DFT results

With r2SCAN, we obtain for SnIr2Sb4Te in Pnnm, #58 (temperature: 900, doping: 20) an n-type Fermi surface complexity factor N_v*K* at 10²⁰ cm⁻³ and 900 K of 1.0, a peak σS² along the most favorable axis relative to σS² along the least favorable axis at equal n-type doping (900 K) of 1.4, a N_v*K* for holes (p = 10²⁰ cm⁻³, T = 900 K) of 0.4, a thermoelectric power factor (PF) anisotropy ratio, best/worst axis, with hole doping optimised for the best axis (T = 900 K) of 1.2 and a two-signed thermopower at 900 K of -129 uV/K.